First-principles data

cubic aluminium phosphide (AlP) [F4̄3m, no. 216], (111) lamella of four hexagonal-stacked layers, both faces together, repeated every 51 Å by TASK on r2SCAN geometries (remark: not checked against measurements; a shift away from the gap comes only from the repetition) => calculated BGN 0.013 eV, ΔE_VBM (E_VBM minus that of the perfect crystal) 0.055 eV, conduction band minimum relative to that of the pristine bulk 0.042 eV
gas-phase reaction WO2HI → WO2 + HI by r2SCAN-D4//PBE0-D3(BJ) (remark: not checked against measurements; the saddle lies below the separated products) => enthalpy of activation at 298 K (one step) 318.5 kJ/mol
Al [Fm-3m], open step along [11-2] on the (111) surface, unreconstructed, one layer high by LDA on rescaled PBEsol geometries (remark: the same calculation in r2SCAN+rVV10 missed its lab check; not converged with the slab's thickness or the k-mesh) => ratio of step energies (this one's per length to that of the A step (close-packed, with a square microfacet)) 1.06
2H-molybdenum ditelluride, Si on the Te site by r2SCAN+rVV10 (remark: a lower state may be missing) => unpaired-spin count for q = -1 1, Si local moment for q = -1 (PAW sphere) 0.19 μB
hexagonal silicon nitride (Si₃N₄) [P6₃/m, no. 176], β-Si3N4-type structure, in tension along [10-11], other stresses relaxed by DFT (r2SCAN) => bond distance r_Si–N (bond with the largest elongation, ε_tensile = 0%) 1.729 Å, bond distance r_Si–N (bond with the largest elongation, ε_tensile = 1%) 1.735 Å, bond distance r_Si–N (bond with the largest elongation, ε_tensile = 2.5%) 1.744 Å, bond distance r_Si–N (bond with the largest elongation, ε_tensile = 5%) 1.762 Å, bond distance r_Si–N (bond with the largest elongation, ε_tensile = 7.5%) 1.782 Å, bond distance r_Si–N (bond with the largest elongation, ε_tensile = 10%) 1.806 Å
layered hexagonal phase of Al₀.₇₅Sc₀.₂₅N with an indium cation fraction of 16.7%, constrained to stay flat, stress-free, one quasi-random Al28Sc12In8N48 cell by DFT (r2SCAN) (remark: not checked against measurements) => a lattice parameter 3.469 Å, unit-cell parameter c 4.410 Å
the aqueous conversion of [Ag(C6H5N3)(H2O)3]⁺ (roughly tetrahedral, singlet, ligand bound by 1 ring N, protonated at ring N) to [Ag(C6H5N3)(H2O)]⁺ (linear, singlet, ligand bound by 1 ring N, protonated at ring N), balanced by liquid water; ligand, in any protonation state: benzotriazole by ωB97M-V/SMD//B3LYP-D4 with no outer waters (remark: not checked against measurements; a structure keeps a stray imaginary mode) => standard Gibbs energy change at 25 °C -27.5 kJ/mol
SiO2 on the polar faces of 4H-SiC, Si atom (bonded to 3 O at 1.62 to 1.65 Å; 1.4 Å from the defect's centre; 4.6 Å into the amorphous SiO2 from the interface at the C face (000-1) of 4H-SiC) at an O vacancy (charge 0; 3.8 Å into the amorphous SiO2 from the interface at the C face (000-1) of 4H-SiC) in a stack by PBEsol ΔSCF on HSE06 geometries (remark: atoms' shifts narrowly missed their lab check; one small model of the interface; the frozen core made Si's shifts 12% too large in test molecules; includes this model's interface dipole) => shift in the silicon 2p core-electron binding energy from its mean inside the pristine 4H-SiC 1.94 eV, initial-state contribution to the Si 2p core-level shift relative to the mean line position inside defect-free 4H-SiC 1.17 eV, final-state contribution to the Si 2p core-level shift relative to the mean line inside defect-free 4H-SiC 0.77 eV
monoclinic HZO (HfZrO₄) [Pc, no. 7], H interstitial, an ordered alloy, in its lowest form at each charge by hybrid DFT (HSE06) (remark: not checked against measurements) => thermodynamic transition level ε(+1/-1) relative to the valence band maximum at a hydrostatic volumetric strain of -1.5% 4.032 eV, thermodynamic transition level ε(+1/-1) relative to the valence band maximum at a hydrostatic volumetric strain of +1.5% 4.014 eV, ε(+1/-1) − E_VBM at -2% biaxial (001) strain 3.986 eV, ε(+1/-1) − E_VBM at +2% biaxial (001) strain 4.032 eV, thermodynamic transition level ε(+1/-1) relative to the valence band maximum, uniaxial stress along [100] giving -1% strain 3.979 eV, thermodynamic transition level ε(+1/-1) relative to the valence band maximum, uniaxial stress along [100] giving +1% strain 4.057 eV
CNH₂(ads) → CNH(ads) + H(ads) on Al-terminated Al₃Ta(110) by RPBE//rev-vdW-DF2 => forward activation barrier from the adsorbed reactant 1.25 eV
a-Si₂N₂O with mixed termination (1.7 NH₂ + 3.4 OH + 3.4 NH per nm²), reaction N-H* + PH3 → N-PH2* + H2, 1.18 nm² cell, gas at 10 Pa by transition-state theory on optB88-vdW//r2SCAN+rVV10 (remark: r2SCAN+rVV10 missed its lab check on sticking probabilities; its edge-sharing tetrahedra may be unusually reactive; one patch of a glass that a learned potential made; the slab has a lower form) => base-10 logarithm of the unimolecular rate constant from the adsorbed state in s⁻¹ at 250 °C -11.0
P_S–V_S complex with the vacancy across the layer in free-standing monolayer 2H-WS₂ by rev-vdW-DF2 (remark: not checked against measurements) => formation energy when neutral (from black P and α-S) 4.96 eV